According to PBEsol on HSE06 geometries, P_Si-Ti_Hf in zircon-type HfSiO₄ (charge -1, spin 1, about Cs symmetry, nucleus: Ti with 7 O at 2.13 to 2.46 Å, part of the defect and with the most spin) (remark: transition-metal guests' couplings missed their lab check; much of the isotropic part may be the PAW potential's error; the orbital term is left out, and may be large) has an isotropic part of the ⁴⁷Ti hyperfine tensor of 33.5 MHz.